{"compound": "monoclinic PaS2Br2", "space_group": "No. 12", "method": "r2SCAN+rVV10", "cell volume per atom [A^3/atom]": 30}
{"compound": "cubic ZrFe4P12", "space_group": "No. 204", "method": "r²SCAN", "CIELAB lightness": 73, "a* (CIELAB colour)": 0.00, "CIELAB b* (+ yellow, − blue)": -1, "metric chroma C*_ab": 1}
{"compound": "Ti6FeRu", "space_group": "I4/mmm", "method": "r²SCAN", "(ρλ)_max (worst transport axis) [×10⁻¹⁶ Ω m²]": 18.8}
{"compound": "tetragonal PbGd2O2", "space_group": "No. 139", "method": "r²SCAN", "magnitude of the spin contribution to the gadolinium magnetic moment in the presence of SOC [Bohr magnetons]": 6.81}
{"compound": "tetragonal Ac2NTeF", "space_group": "No. 119", "method": "r2SCAN shifted to the HSE06 gap + spin-orbit coupling", "long-wavelength index of refraction": 2.53, "ε_inf": 6.38, "589 nm refractive index": 2.73, "long-wavelength refractive-index anisotropy": 0.063, "Δn(589 nm)": 0.121, "threshold energy for direct absorption of 1 per micrometer [eV]": 2.50}
{"compound": "monoclinic BaCu2Sb2", "space_group": "No. 12", "method": "r²SCAN", "⟨q_Bader⟩(Ba) [e]": 1.28, "⟨q_Bader⟩(Cu) [e]": -0.09, "⟨q_Bader⟩(Sb) [e]": -0.55}
{"compound": "tetragonal Rh2HfGe", "space_group": "No. 139", "method": "r²SCAN", "E_f [eV/atom]": -0.8}
{"compound": "rhombohedral Ag2Zn4Al", "space_group": "No. 166", "method": "r²SCAN", "absorptive part of the interband relative permittivity at 0.5 eV": 128, "absorptive part of the interband relative permittivity at 0.75 eV": 144, "absorptive part of the interband relative permittivity at 1 eV": 105, "absorptive part of the interband relative permittivity at 1.25 eV": 62, "absorptive part of the interband relative permittivity at 1.5 eV": 33, "absorptive part of the interband relative permittivity at 2 eV": 16}
{"compound": "orthorhombic Y2OSe2", "space_group": "No. 72", "method": "r²SCAN", "electron effective mass m_n* (density of states) [mₑ]": 0.46, "electron effective density of states (Nc) at 300 K [cm⁻³]": 7.9e+18, "splitting between the lowest and second-lowest conduction bands [eV]": 1.64, "hole mass [mₑ]": 0.46, "hole DOS mass m_dh [mₑ]": 0.54, "valence band effective density of states N_v at 300 K [cm⁻³]": 1e+19}
{"compound": "Mg14VGa", "space_group": "Amm2", "method": "r²SCAN", "E_f [eV/atom]": 0.0}
{"compound": "monoclinic Ni2PdSi2", "space_group": "No. 12", "method": "r²SCAN", "plasma energy [eV]": 3.58, "Fermi velocity v_F (rms) [×10⁵ m/s]": 4.66, "figure of merit ρ_0λ [×10⁻¹⁶ Ω m²]": 18.9, "plasma frequency along the direction where it is lowest [eV]": 2.95, "largest principal plasma frequency [eV]": 4.00, "ρλ product along the best axis [×10⁻¹⁶ Ω m²]": 16.2}
{"compound": "starovaite (KCu5V3O13)", "method": "r2SCAN shifted to the HSE06 gap", "threshold energy for direct absorption of 1 per micrometer [eV]": 3.35, "theoretical absorption threshold measured from the band-gap energy [eV]": 0.08, "threshold energy for direct absorption of 10 per micrometer [eV]": 3.58, "optical absorption coefficient for vertical transitions at a wavelength of 589 nm [per μm]": 0.00, "η_max of an ideal 0.5 μm thick solar cell (direct transitions only) [%]": 2.1}
{"compound": "Fe6GeSi", "space_group": "P4/mmm", "method": "r²SCAN", "elastic constant C11 [GPa]": 224, "elastic constant C12 [GPa]": 142, "elastic constant C13 [GPa]": 145, "elastic constant C33 [GPa]": 220, "elastic constant C44 [GPa]": 120, "elastic constant C66 [GPa]": 119}
{"compound": "orthorhombic NbCo6Al5", "space_group": "No. 65", "method": "r²SCAN", "⟨q_Bader⟩(Nb) [e]": 1.04, "⟨q_Bader⟩(Co) [e]": -1.74, "⟨q_Bader⟩(Al) [e]": 1.88}
{"compound": "BaIrAl2", "space_group": "R3m", "method": "r²SCAN", "unscreened intraband plasma energy [eV]": 4.14, "smallest principal value of unscreened ħω_p [eV]": 1.80, "energy of the lowest-lying plasmon [eV]": 11.28, "−ε′/ε″ (633 nm)": 0.80, "solar absorptance α_s (opaque) [%]": 43, "daylight transmittance of a 10 nm film [%]": 47}
{"compound": "Pd5Au5Zn2", "space_group": "C2/m", "method": "r²SCAN", "average interband ε₂ between 800 and 2500 nm": 30}
{"compound": "cubic Pt7In", "space_group": "No. 225", "method": "r²SCAN", "number of 5d electrons per platinum atom in filled states": 9.0, "occupied Pt 5d band centre relative to E_F [eV]": -3.30, "number of 5s electrons per indium atom in filled states": 1.1, "occupied In 5s band centre relative to E_F [eV]": -7.16, "number of 5p electrons per indium atom in filled states": 2.2, "occupied In 5p band centre relative to E_F [eV]": -4.99}
{"compound": "monoclinic ordered Cs0.5Rb1.5HgPb", "space_group": "No. 6", "method": "r²SCAN", "hole mass 10° off [10−1] [mₑ]": 0.73, "b-axis hole effective mass [mₑ]": 1.6, "hole mass 12° off [101] [mₑ]": 3.2}
{"compound": "monoclinic BaYbI4", "space_group": "No. 10", "method": "r2SCAN+rVV10 shifted to the HSE06 gap", "long-wavelength index of refraction": 1.86, "ε_inf": 3.44, "589 nm refractive index": 1.91, "long-wavelength refractive-index anisotropy": 0.067, "Δn(589 nm)": 0.096, "V-number": 15}
{"compound": "ZnC2S2O6F6", "space_group": "R-3", "method": "r2SCAN+rVV10", "absolute value of the nuclear quadrupole coupling constant of oxygen [MHz]": 7.97, "highest zero-field quadrupole resonance frequency of the O nuclei [MHz]": 2.37, "electric field gradient (EFG) V_zz at fluorine nuclei [×10²¹ V/m²]": 27.7, "F quadrupolar asymmetry parameter η_Q": 0.02}
{"compound": "orthorhombic Sr2CuSn3", "space_group": "No. 69", "method": "r²SCAN", "number of 3d electrons per copper atom in filled states": 9.8, "occupied Cu 3d band centre relative to E_F [eV]": -3.08, "number of 5s electrons per tin atom in filled states": 1.5, "occupied Sn 5s band centre relative to E_F [eV]": -7.63, "number of 5p electrons per tin atom in filled states": 3.4, "occupied Sn 5p band centre relative to E_F [eV]": -2.34}
{"compound": "orthorhombic Sr2Ag5Zn4", "space_group": "No. 69", "method": "r²SCAN", "⟨q_Bader⟩(Sr) [e]": 1.40, "⟨q_Bader⟩(Ag) [e]": -0.51, "⟨q_Bader⟩(Zn) [e]": -0.06}
{"compound": "monoclinic FeBr2·4H2O", "space_group": "No. 14", "method": "r2SCAN+U+rVV10", "number of 4p electrons per bromine atom in filled states": 5.6, "normalized first moment of the occupied Br 4p projected density of states about the VBM [eV]": -1.98}
{"compound": "hexagonal Ti2TaGaC2", "space_group": "No. 194", "method": "r²SCAN", "CIELAB lightness": 77, "a* (CIELAB colour)": 1, "CIELAB b* (+ yellow, − blue)": 5, "metric chroma C*_ab": 5}
{"compound": "cubic Cu4AgIn", "space_group": "No. 216", "method": "r²SCAN", "bulk modulus [GPa]": 124}
{"compound": "orthorhombic Ca5Zn2Sn5", "space_group": "No. 71", "method": "r²SCAN", "average Bader volume of Ca [Å³]": 15.6, "average Bader volume of Zn [Å³]": 21.6, "average Bader volume of Sn [Å³]": 39.9}
{"compound": "orthorhombic BaCa2Rh", "space_group": "No. 63", "method": "r²SCAN", "nearest-neighbour bond length d(Ca–Rh) [Å]": 2.97, "nearest-neighbour bond length d(Ba–Rh) [Å]": 3.06}
{"compound": "monoclinic PtTeSe4", "space_group": "No. 12", "method": "r2SCAN+rVV10", "hole DOS mass m_dh [mₑ]": 2.0, "valence band effective density of states N_v at 300 K [cm⁻³]": 7.1e+19, "energy separation between the two highest valence bands [eV]": 0.85}
{"compound": "GdYCu2O2S2", "space_group": "P4mm", "method": "r²SCAN", "electron effective mass m_n* (density of states) [mₑ]": 0.39, "electron effective density of states (Nc) at 300 K [cm⁻³]": 6.2e+18, "energy of the next same-spin conduction band above the lowest conduction band [eV]": 0.45, "hole mass [mₑ]": 1.2, "hole DOS mass m_dh [mₑ]": 2.8, "valence band effective density of states N_v at 300 K [cm⁻³]": 1.2e+20}
{"compound": "monoclinic CaCr3O(PO4)3", "space_group": "No. 11", "method": "r2SCAN+U", "theoretical E_g (direct) [eV]": 1.43}
{"compound": "rhombohedral NaCeSe2", "space_group": "No. 166", "method": "r2SCAN+rVV10", "modulus of rigidity (G) [GPa]": 24.2, "modulus of elasticity [GPa]": 60.2, "transverse contraction ratio": 0.24, "crystallographic density D_x [g/cm3]": 4.86, "bulk modulus (K) [GPa]": 37.6, "elastic anisotropy (universal index)": 0.40}
{"compound": "trigonal K3LuV2O8", "space_group": "No. 164", "method": "r2SCAN shifted to the HSE06 gap", "n(E ⊥ c) at 589 nm": 1.86, "c-axis refractive index at 589 nm": 1.93}